hybrid DFT (HSE06) predicts that v_Ge[0] (site 1 of 5) in monoclinic Ge5Si in P2/m (simulation box of 72 atoms) (remark: doubtful) has a calculated widest gap near the Fermi level of 0.254 eV.

vdW-DF-C09 predicts that tetragonal Ga2GeTe in I-42d has a volume of 27.1 Å³ per atom.

hybrid DFT (HSE06) gives the (001) surface of CaLa2Zn in Immm (6.1 Å film) (remark: doubtful) a density of states within about 0.2 eV of the Fermi level of 1.391 states/eV per atom.

DFT-PBEsol gives Sb_Cu[0] in cubic Cu4SnSb in F-43m (24-atom supercell, elemental reference states) a formation energy of 1.30 eV.